Simulation summary

C16 CuAl2, Zr substitutional on Al (ZrAl) / PBEsol (remark: not checked against measurements) / relaxation volume: 5.8 Å³ / biaxial strain coefficient of the formation energy, (001) plane, tensile strain positive: 35 meV/% / strain coefficient of the formation energy for uniaxial stress along [100], tension positive: 11 meV/%
NiAl(110) (clean surface), surface Ni atom (bonded to H, 6 Al and 4 Ni, and to Si of the adsorbate; 0.1 Å above the adsorbate-free surface's top heavy atom; one of 2 alike) beside intact adsorbed SiH2Cl2, coverage 1.08 per nm² / r2SCAN ΔSCF on r2SCAN+rVV10 geometries (remark: its lab check passed, but had no case like this; partly dissociated, with a bond stretched by over 18%) / Ni 2p3/2 BE (vs. EF, one-point calibration to experiment): 853.43 eV / EB(Ni 2p3/2) − EB(substrate Ni 2p3/2): 0.56 eV / Ni 2p3/2 XPS shift due to initial-state effects, measured from the substrate's own peak: 0.62 eV / final-state term of ΔEB(Ni 2p3/2) relative to the substrate peak: -0.06 eV
H-covered Si(110) with one adatom bound to each topmost Si, etch step (*Si)(*SiH)2SiH + HF(g) + H2O(g) → (*Si)(*SiH)SiHF + *SiH2 + H2O(g) (HF breaking the Si-Si chain bond, with H2O as the proton's relay), 1.25 nm² cell / r2SCAN+rVV10 (remark: not checked against measurements) / co-adsorption energy of the two reactant molecules (negative if bound): -0.71 eV / overall reaction energy (isolated reactants to isolated products): -0.22 eV / adsorbed product complex energy with respect to the isolated reactants: -0.41 eV / energy required to desorb the volatile reaction product: 0.19 eV
WO2F + F⁺ + 2e⁻ channel in the electron ionization of gas-phase WO2F2 / B2GP-PLYP-D3(BJ)//ωB97X-D3(BJ) (remark: not checked against measurements) / reaction threshold energy from thermochemistry at 0 K: 23.47 eV
hydroxylated m-HfO2(-111) with 2.3 terminal and 2.3 bridging OH groups per nm², band of the antisymmetric Hf-O stretch of OH bonded to two Hf (mixed with the skeletal bend at Hf bonded to seven O; one mode per cell) at the reacting site after the step O-H* + HfI4 → O-HfI3* + HI, 1.3 nm² cell / rev-vdW-DF2 (remark: not checked against measurements; the product may have lower forms; less sure, as it couples to atoms that were held) / out-of-plane IR intensity per cell: 1.2 km/mol
Si-N cleavage reaction in silicon nitride wet etching by aqueous NH2O⁻ (model cluster SiF3-NHSiH3), 3 further explicit waters, etchant at 1 mol/L, associative path / PBE0-D3(BJ)/SMD//B3LYP-D4 (remark: this method missed its lab check) / free energy of adduct intermediate IM3 with respect to the isolated reactants at 25 °C: -20.6 kJ/mol / ΔG(INT4) vs. separated reactants (adduct, 25 °C): -43.3 kJ/mol / ΔG(INT5, adduct) at 25 °C relative to separated reactants: -68.8 kJ/mol / ΔGPC relative to isolated reactants (T = 25 °C): -79.7 kJ/mol
regular near-interface Si–Si bond in SiO2/Si0.75Ge0.25(001) (Si0.75Ge0.25 pseudomorphic to Si), 1.6 Å into the Si0.75Ge0.25 from interface 1, total charge 0, reaction: Si-Si + H2 → Si-H + H-Si / r2SCAN (remark: one path at one site in one model; not checked against measurements) / transition-state energy, ETS, with the bare neutral site and H2 in the gas phase as the energy zero: 2.35 eV / final-state energy on the reaction path, measured from the unreacted neutral site and isolated H2: 0.77 eV
gaseous MoCl(CO)5, name: pentacarbonylchloromolybdenum / ωB97X-D3(BJ) / largest C–Mo–Cl bond angle: 180 °
interstitial H near the interface of amorphous HfO2 on amorphous InGaZn4O7, 5.8 Å into the amorphous HfO2 from interface 2, bonded to 1 O at charge +1, bonded to 2 Hf at charge -1 / r2SCAN (remark: one site in one model; shallow levels aren't counted; its depth differs with its charge) / most stable charge state over the full EF range of the a-InGaZn4O7 bandgap: 1 e
gaseous WO(OH)2⁺, doublet, cation of: dihydroxooxotungsten / ωB97X-D3(BJ) / Hirshfeld atomic charge of W: 1.12 e / Hirshfeld charge of the monatomic O ligand on the W center: -0.20 e / partial charge per OH ligand by Hirshfeld partitioning: 0.04 e / unpaired spin population on tungsten from Hirshfeld analysis: 0.98 / Hirshfeld spin density on the terminal O of the central W atom: 0.00 / ρ_spin per OH ligand (Hirshfeld): 0.01
polar orthorhombic (Pca21) HfO2 with 25% Zr on the cation sites, the dopants filling adjacent cation planes in turn, normal to the b axis, stress-free, Hf24Zr8O64 cell, single domain, axis 1 the long one and 3 along the polarization as counted from fluorite / PBEsol (remark: not checked against measurements) / C44: 89 GPa / C55: 91 GPa / C66: 131 GPa
a free-standing (001) film of 10 cation layers cut from rutile (P42/mnm) SnO2, bare / r2SCAN on r2SCAN+rVV10 geometries (remark: not checked against measurements) / surface energy σ (mean of both faces): 2.14 J/m² / excess energy over the rutile-type (P42/mnm) bulk crystal: 601.7 meV per cation / magnitude of the vacuum-level offset between the two faces: 0.00 eV
surface reaction SiICH3_ads → CH3_ads + SiI_ads on tetragonal WSi2(112), Si termination / rev-vdW-DF2 (remark: this method missed its lab check; the surface itself rearranges; a much lower path may exist) / activation barrier relative to the adsorbed reactant: 1.24 eV
N_O+F near the a-SiO2/a-InGaZnO4 interface (model 2), 3.5 Å into the amorphous InGaZnO4 from interface 1 / HSE06 (remark: one site in one model; a metastable level; includes a wider rearrangement of the stack; this method missed its lab check) / (-1/-2) charge transition level above the a-InGaZnO4 VBM: 1.37 eV
the gas-phase reaction TiCp(NMe2)3 + NH3 → TiCp(NH2)(NMe2)2 + HNMe2 / transition-state theory on CCSD(T)//PBE0-D3(BJ) (remark: not checked against measurements; the barrier from the reactants' complex may be much higher) / log10 of the pseudo-first-order rate constant in s⁻¹ at 100 Pa of co-reactant and 200 °C: -6.9 / log10 of the pseudo-first-order rate constant in s⁻¹ at 100 Pa of co-reactant and 300 °C: -5.4 / log10 of the pseudo-first-order rate constant in s⁻¹ at 100 Pa of co-reactant and 400 °C: -4.4
an adlayer of atomic Sc on Sc/Si-terminated ScSi(010) (axes c < a < b), 1.16 nm² cell / rev-vdW-DF2 (remark: the program warned about an electronic state) / φ (coverage 10.3 nm⁻²): 3.37 eV
amorphous Ga2O3, O atom (bonded to 4 Ga; 2.94 Å from the defect) at interstitial H (charge +1; as a hydroxyl; nearest metals Ga at 2.5 Å, Ga at 2.7 Å, Ga at 2.8 Å, Ga at 2.8 Å and Ga at 2.8 Å) / r2SCAN (remark: not checked against measurements; a learned potential made the glass; without the cell's charged background, about 0.2 eV higher per unit of positive charge; with the core hole its sign may differ) / initial-state O 1s core-level shift (CLS) from the mean O binding energy in the defect-free film: 0.33 eV / O 1s binding energy shift in the initial-state approximation, relative to the same atom without the defect: 0.20 eV
the gas-phase dissociative electron attachment e⁻ + Si(iBu)F3 → SiF3 + iBu⁻ / r2SCAN-D4//ωB97X-D3(BJ) (remark: not checked against measurements) / reaction threshold energy from thermochemistry at 0 K: 3.98 eV
reaction Co(CH3C(O)CHC(CH2)O)(acac)* → Co(acac)* + CH3C(O)CHC(CH2)O* on Si-terminated CoSi2(111), acac: acetylacetonate / optB88-vdW//rev-vdW-DF2 (remark: this method puts whole depositions too far uphill) / reaction energy with each species adsorbed separately: -0.74 eV
Nb(OEt)5 adsorbed on hydroxylated α-Al2O3(0001), with 15.3 bridging OH per nm², coverage 0.73 per nm², intact / r2SCAN+rVV10 / adsorbate charge state from Bader charge analysis (net charge, electron gain negative): -0.04 e / vacuum energy level shift on adsorption: -0.08 eV
α-cristobalite SiO2(101) terminated by 4.9 non-geminal single silanol groups per nm², reaction O-SiMe2(NMe2)* + H → O-SiMe2* + HNMe2 (ligand's removal by a hydrogen atom; following O-H* + SiMe2(NMe2)2 → O-SiMe2(NMe2)* + HNMe2; the grafted Si is bonded to one O of the surface), 1.63 nm² cell / HSE06-D3(BJ)//r2SCAN+rVV10 with a CCSD(T) cluster correction (remark: not checked against measurements) / adsorption energy prior to reaction, negative for binding: -0.03 eV / reaction energy ΔE, separated reactants → separated products: 0.49 eV
polar Pca2₁ phase of Hf0.5Zr0.5O2 with 6.25 cat.% La and 6.25 cat.% Ta, stress-free, one quasi-random Hf14Zr14La2Ta2O64 cell / r2SCAN+rVV10 (remark: not checked against measurements) / Hill average of the bulk modulus, KH: 208 GPa / Hill shear modulus, GH: 106 GPa
MoCl5* → MoCl4* + Cl* on Mo(110) precovered with 5.3 H/nm², 1.12 nm² cell / harmonic transition-state theory on optB88-vdW//rev-vdW-DF2 (remark: the same calculation in rev-vdW-DF2 missed its lab check on clean surfaces' barriers; it may split as it lands; may be too fast, as any rise to the separated fragments isn't counted; further bonds break past the saddle) / log10 k_fwd (s⁻¹) at 200 °C: 12.4 / log10 k_fwd (s⁻¹) at 300 °C: 12.4 / log10 k_fwd (s⁻¹) at 400 °C: 12.4
CrI2 + I⁺ + 2e⁻ channel in the electron ionization of gas-phase CrI3 / PBE0-D3(BJ)//ωB97X-D3(BJ) (remark: not checked against measurements; includes a large, rough spin-orbit shift) / reaction threshold energy from thermochemistry at 0 K: 11.98 eV